Calculated properties

At the CCSD(T)//ωB97X-D3(BJ) level, gaseous WI2 (name: tungsten diiodide) (remark: not checked against measurements; probably a little low, as the bonds to iodine come out too short) shows a vertical electron affinity of 1.91 eV and an anion vertical detachment energy of 2.31 eV.
At the CCSD(T)//ωB97X-D3(BJ) level, gaseous Co(MeCp) (name: (methylcyclopentadienyl)cobalt) (remark: not checked against measurements) shows a vertical electron affinity of 0.86 eV, an adiabatic electron affinity of 0.82 eV and an anion vertical detachment energy of 0.94 eV.
At the CCSD(T)//ωB97X-D3(BJ) level, gaseous CuBr (name: copper monobromide) (remark: not checked against measurements) shows a vertical electron affinity of 1.34 eV, an adiabatic electron affinity of 1.37 eV and an anion vertical detachment energy of 1.51 eV.
At the r2SCAN-D4//ωB97X-D3(BJ) level, gaseous MnO2Cl (name: chlorodioxomanganese) (remark: not checked against measurements; a ground state's spin is unsure) shows a vertical electron affinity of 2.66 eV and an anion vertical detachment energy of 3.21 eV.
At the ωB97M-V//ωB97X-D3(BJ) level, gaseous B2Cl4 (name: diboron tetrachloride) (remark: not checked against measurements) shows a vertical electron affinity of 0.23 eV and an anion vertical detachment energy of 2.22 eV.
At the ωB97M-V//ωB97X-D3(BJ) level, gaseous TiBr3 (name: titanium tribromide) (remark: not checked against measurements) shows a vertical electron affinity of 1.99 eV, an adiabatic electron affinity of 2.45 eV and an anion vertical detachment energy of 2.87 eV.
According to r2SCAN-D4//ωB97X-D3(BJ), gaseous Co(CO)2(NO)(OH2) (name: aquadicarbonyl(nitrosyl)cobalt) (remark: not checked against measurements; not a one-electron transition, so may not be a spectrum's first strong band) has a vertical electron affinity of 0.79 eV.
At the CCSD(T)//ωB97X-D3(BJ) level, gaseous NiClBr (name: bromochloronickel) (remark: not checked against measurements; not a one-electron transition, so may not be a spectrum's first strong band) shows a vertical electron affinity of 3.04 eV and an anion vertical detachment energy of 3.25 eV.